Simulation summary

When Co2O3 [Fddd] is calculated with r2SCAN+U, the incompressibility is 193 GPa. When tetragonal SrIr₄Al₂Si₂ [P4/mmm, No. 123] is calculated with DFT (r2SCAN), the incompressibility is 171 GPa. When BiVO4 (I41/amd) is measured, the density is 6.25 g/cm³ (dreyerite, X-ray). We ran r2SCAN+U on tetragonal zircon BiVO4 [I41/amd] and found that its volumetric mass density is 6.26 g/cm^3 and its energy relative to competing phases is -56 meV/atom. When cubic Sr₂Sn [Fm-3m, No. 225] is calculated with DFT (r2SCAN), the ΔHf is -0.74 eV atom⁻¹. When ZrSnS3 [R-3] is calculated with r2SCAN+rVV10, the total magnetic moment per atom is 0.00 μB per atom. We ran DFT (r2SCAN) on trigonal BiW₂S₄Cl₃ [P312, No. 149] and found that its mean atomic volume is 24.7 Å³ per atom. When orthorhombic BeGa₂SiN₄ [Pna2₁, No. 33] is calculated with hybrid DFT (HSE06), the calculated Eg (direct) is 4.98 eV. When tetragonal Sc₅InN₅ [P4/mmm, No. 123] is calculated with DFT (PBEsol), the weighted surface energy of the Wulff shape is 0.58 J m⁻², the Wulff area fraction of the main facet family is 69 %, the flatness of the equilibrium crystal shape is 4.61, the elongation of the equilibrium morphology is 1, the sphericity Ψ of the equilibrium particle shape is 0.62 and the energy of formation of a 5 nm nanocrystal is -1.686 eV atom⁻¹. We ran DFT (r2SCAN) on interstitial H in TaW30N48 [P-31m] and found that its binding energy of a single interstitial H atom is 2.23 eV, its change in cell volume induced by one extra hydrogen atom is 0.2 Å3 and its M_tot(host cell + one H atom) − M_tot(host cell) is -1.89 μ_B. When tetragonal Ta₁₇S₂ [I4/mmm, No. 139] is calculated with r2SCAN+rVV10, the ΔHf is -0.23 eV atom⁻¹. When monoclinic AsP₃S₆(001) surface [P2₁/m, No. 11] is calculated with band alignment (HSE06, as a correction to r2SCAN+rVV10) (remark: about 0.5 eV less on a face of like energy), the VBM offset below the O₂/H₂O redox level at pH 7 (HSE06) is 0.94 eV. We ran HSEsol on monoclinic potassium aluminum hexahydride (K₃AlH₆) [P2₁/c, No. 14] and found that its calculated bandgap energy is 3.94 eV. We ran DFT (r2SCAN) on Co2NbIn [Fm-3m] and found that its ΔHf is -0.13 eV atom⁻¹. When an interstitial hydrogen atom (Hᵢ) in monoclinic Pb₂Te₃ [C2/c, No. 15] is calculated with the study of a defect (r2SCAN+rVV10, against HSE06's band edges), the ΔHf of the defect at EF = E_VBM + Eg/2 in its most favorable growth limit is 1.45 eV. We ran DFT (r2SCAN) on cubic NbOsAs [F-43m, No. 216] and found that its total magnetic moment per atom is 0.00 μB per atom. When hexagonal YScZrPbB₃N [P-6m2, No. 187] is calculated with DFT (r2SCAN), the volumetric mass density is 7.02 g/cm^3, the energy relative to competing phases is 149 meV/atom, the atomization energy per atom is 6.04 eV atom⁻¹ and the N(EF) is 0.24 per eV per atom. We ran hybrid DFT (HSE06) on Sr3Bi4O9 [P21/m] and found that its calculated Eg (direct) is 3.31 eV. We ran HSEsol on monoclinic Al₃₁Sn₁₆BiTe₁₆ [P2, No. 3] and found that its mean atomic volume is 29.8 Å³ per atom. We ran DFT (r2SCAN) on tetragonal Mg₃Rh₂Pd₂Pb(110) surface [P4/mmm, No. 123] and found that its work function is 4.22 eV. We ran the study of doping limits (r2SCAN, against HSE06's band edges) on triclinic AgAlSi₃O₈ [P-1, No. 2] and found that its CBM energy minus n-type Fermi-level pinning energy is 2.32 eV. When GeB4O7 [Pmn21] is calculated with hybrid DFT (HSE06), the calculated bandgap energy is 5.57 eV. We ran DFT (r2SCAN) on orthorhombic Ta₂Nb₂Ni₂Pt₃ [Cmmm, No. 65] and found that its ΔHf is -0.56 eV atom⁻¹. When RbK2NaMg6Sn2O12 [C2/m] is calculated with DFT (r2SCAN), the volumetric mass density is 4.48 g/cm^3, the energy relative to competing phases is 65 meV/atom and the atomization energy per atom is 4.60 eV atom⁻¹. When tetragonal Cu₂WTe₄ [P-42m, No. 111] is calculated with r2SCAN+rVV10, the total magnetic moment per atom is 0.00 μB per atom.